Simulation summary

Within ωB97M-V//ωB97X-D3(BJ), the gas-phase dissociative ionization e⁻ + MoCp2Cl2 → MoCpCl2 + Cp⁺ + 2 e⁻ (remark: not checked against measurements) is found to have a thermochemical threshold E_th(0 K) of 10.86 eV.
Within PBE0-D3(BJ)//ωB97X-D3(BJ), the gas-phase dissociative electron attachment e⁻ + MoCl3(OtBu) → MoCl3 + OtBu⁻ (remark: not checked against measurements) is found to have a thermochemical threshold E_th(0 K) of 1.75 eV.
the gas-phase electron-impact dissociative ionization e + MoBr2(CO)2 → MoBr2(CO)⁺ + CO + 2e was studied in B2GP-PLYP-D3(BJ)//ωB97X-D3(BJ) (remark: not checked against measurements), where its thermochemical threshold E_th(0 K) equals 9.93 eV.
the gas-phase dissociative electron attachment e⁻ + Ir(EtCp)(cod) → Ir(cod) + EtCp⁻ (cod: 1,5-cyclooctadiene) was studied in ωB97M-V//ωB97X-D3(BJ) (remark: not checked against measurements), where its thermochemical threshold E_th(0 K) equals 3.45 eV.